Simulation summary

vacant Si site near the boundary between Si₃N₄ and a Si(001) substrate, site with 4 bonded Si neighbours, 5.5 Å into Si from interface 2
functional: HSE
remark: one site in one model; this method missed its lab check
isotropic 29Si hyperfine parameter at the most spin-polarized atom in charge state -1: -464.9 MHz

C vacancy near the interface of SiO2 on 4H-SiC(11-20), 0.8 Å into the 4H-SiC from interface 2, at a site bonded to 1 O + 3 Si
functional: HSE
remark: one site in one model; the defect moves or rebonds away from this site; this method missed its lab check
isotropic 29Si hyperfine parameter at the most spin-polarized atom in charge state +1: -794.7 MHz

N vacancy near the interface of a SiO₂ layer on top of Si₃N₄, at a depth of 5.8 Å in amorphous Si₃N₄ from interface 1, 3-fold coordinated by Si
functional: HSE
remark: one site in one model; this method missed its lab check
isotropic 29Si hyperfine parameter at the most spin-polarized atom in charge state 0: -976.1 MHz

N vacancy close to the Si₃N₄/Al₀.₂₅Ga₀.₇₅N interface for the two polar orientations of Al₀.₂₅Ga₀.₇₅N, depth 2.3 Å in a-Si₃N₄ from interface 2 with the N face (0001̄) of Al₀.₂₅Ga₀.₇₅N, site with 3 Si neighbours
functional: HSE
remark: one site in one model; the defect moves or rebonds away from this site; this method missed its lab check
isotropic 29Si hyperfine parameter at the most spin-polarized atom in charge state +2: -894.9 MHz

O vacancy near the interface of HfO₂/SiO₂ on the (001) surface of Si, 2.1 Å into the amorphous SiO2 from interface 2, the first interface of SiO2 with HfO2, at a site bonded to 2 Si
functional: HSE
remark: one site in one model; this method missed its lab check
isotropic 29Si hyperfine parameter at the most spin-polarized atom in charge state +1: -1047.3 MHz

interstitial hydrogen near the interface between Si₄O₅N₂ and Si(001), depth of 1.9 Å in amorphous Si₄O₅N₂ from interface 2, 1 N neighbor(s) in charge state +1, 1 Si neighbor(s) in charge state -1
functional: HSE
remark: one site in one model; this method missed its lab check
isotropic 29Si hyperfine parameter at the most spin-polarized atom in charge state 0: -438.2 MHz

O vacancy near the SiO₂/strained-Si₀.₇₅Ge₀.₂₅(110) interface, strain set by Si, at a depth of 3.4 Å in amorphous SiO₂ from interface 2, 2-fold coordinated by Si
functional: HSE
remark: one site in one model; this method missed its lab check
isotropic 29Si hyperfine parameter at the most spin-polarized atom in charge state +1: -1074.9 MHz

oxygen vacancy near the SiO₂/Si(001) interface, at a depth of 0.6 Å in amorphous SiO₂ from interface 2, 2-fold coordinated by Si
functional: HSE
remark: one site in one model; this method missed its lab check
isotropic 29Si hyperfine parameter at the most spin-polarized atom in charge state +1: -1030.0 MHz

oxygen-vacancy–hydrogen complex near the amorphous SiO₂/amorphous InGaZnO₄ interface (model no. 2), in the amorphous SiO₂, 5.7 Å away from interface 1
functional: HSE
remark: one site in one model; this method missed its lab check
isotropic 29Si hyperfine parameter at the most spin-polarized atom in charge state 0: -1162.3 MHz

dangling bond on Si back-bonded to one Ge, one O and one Si near the interface between SiO₂ and Si₀.₅Ge₀.₅(001) strained to the Si lattice, 0.7 Å deep in Si₀.₅Ge₀.₅, measured from interface 2
functional: HSE
remark: one site in one model; this method missed its lab check
isotropic 29Si hyperfine parameter at the most spin-polarized atom in charge state 0: -521.4 MHz

H interstitial near the amorphous HfO₂/amorphous SiO₂ interface, depth of 2.3 Å in amorphous SiO₂ from interface 2, 1 O neighbor(s) in charge state +1, 1 Si neighbor(s) in charge state -1
functional: HSE
remark: one site in one model; the H stays a proton, with its electrons on the stack's own atoms; this method missed its lab check
isotropic 29Si hyperfine parameter at the most spin-polarized atom in charge state 0: -688.4 MHz

Si_db + Cl (site back-bonded to three Si) near the interface of an Al₂O₃ film on a Si(001) substrate, 0.9 Å deep in Si, interface 1, top Al₂O₃/Si(001) interface
functional: HSE
remark: one site in one model; this method missed its lab check
isotropic 29Si hyperfine parameter at the most spin-polarized atom in charge state -1: -10.0 MHz

an O vacancy near the interface of Al2O3 on 4H-SiC(0001), 0.8 Å into the amorphous Al2O3 from interface 1, the Si face, (0001), of 4H-SiC against Al2O3, at a site bonded to 1 Al + 1 Si
functional: HSE
remark: one site in one model; this method missed its lab check
isotropic 29Si hyperfine parameter at the most spin-polarized atom in charge state +1: -325.4 MHz